PbMn2N3 [Cmcm] by r2SCAN -> calculated band gap 0.00 eV
La12AlSn3 [P4/mmm] by BEEF-vdW -> volume 32.3 Å³ per atom
Na3Zn [Fm-3m] by PBEsol (remark: without LO-TO splitting) -> highest zone-center phonon frequency 146 cm⁻¹
ZrTiV3Ni [R3m], lattice parameters set to ZrTiV3Ir values by HSE03 -> density of states within about 0.2 eV of the Fermi level 0.800 states/eV per atom
Ga5AlP4Sb2 [P3m1] by PBEsol+D3 -> volume 22.7 Å³ per atom
Rb2MoOCl5 [I4mm], +2% biaxial (110) strain at constant perpendicular cell length by PBEsol+DMFT -> largest lasting moment of a d shell in the paramagnet 0.935 μB, largest instantaneous moment of a d shell 1.737 μB
Ta4W5 [I4/mmm] by MACE-MPA-0 (machine-learned potential) -> formation energy -0.08 eV per atom
Ti2Au2AlIn [P-4m2] by WC (remark: doubtful) -> mean electron effective mass 0.58 electron masses
CaIr2In7 [I4/mmm] by PET-OMat-S (machine-learned potential) -> volume 23.5 Å³ per atom
In3As2Sb [P-3m1], uniaxially strained by +1.2% along [0001] by HSE06 -> density of states within about 0.2 eV of the Fermi level 0.352 states/eV per atom
FePdS2 [P-6m2], uniaxially strained by -2% along [0001] by r2SCAN -> density of states within about 0.2 eV of the Fermi level 0.519 states/eV per atom, mean Fermi velocity 3.956 10⁵ m/s, spin polarisation near the Fermi level 28.83 %, largest spin moment on one atom 2.548 μB
In4Al3Sb2As5 [R3m] by r2SCAN -> formation energy -0.37 eV per atom
SnSi4C3Ge2 [Imm2] by LDA -> volume 15.7 Å³ per atom
Fe2PtAlC [P4/mmm] by PBEsol -> volume 11.6 Å³ per atom
wurtzite HgSe by PET-OMat-S (machine-learned potential) -> formation energy -0.19 eV per atom [lab value: HgSe (α, F-43m): formation enthalpy = -60 kJ/mol (298.15 K, third-law evaluation, gas flow vapour pressure)]
Nb2WReS8 [Pmm2], Pmm2 order with 0% unlike pairs by GFN1-xTB (tight binding) -> density of states within about 0.4 eV of the Fermi level 0.627 states/eV per atom
CdZn3Se2Te2 [R3m] by mBEEF -> density of states within about 0.2 eV of the Fermi level 0.280 states/eV per atom
CrTa2CN2 [I4/mmm] by PBEsol -> lowest optical phonon at the zone centre (negative if imaginary) 83.42 cm⁻¹
Bi3InS6 [R3m] by MACE-MPA-0+D3(BJ) (machine-learned potential) -> bulk modulus 36 GPa
Cd2Hg2S3Se [Pm], -0.75% isotropic strain within the (010) plane by LDA -> volume 24.4 Å³ per atom
rhombohedral WS2, +4.5% shear, axes [1-100] and [11-20] by MN15 -> calculated smallest direct gap 3.865 eV [lab value: unstrained WS2 (3R, R3m): smallest direct gap = 2.06 eV (77 K, A exciton transition energy, exciton binding not added)]
Ba4MnCuSi6 [Fmm2] by PBEsol (remark: not the ground state) -> calculated band gap 0.00 eV
TiCuAl2 [P4/mmm] by TPSS -> formation energy -0.34 eV per atom
Cu2CoSn [R3m], at a pressure of 2.5 GPa by PBEsol -> lattice constant a 4.186 Å, lattice constant c 20.77 Å, density 9.634 g/cm³, mean distance to the nearest neighbour 2.534 Å, mean distance from the Co site to its first shell of neighbours 2.666 Å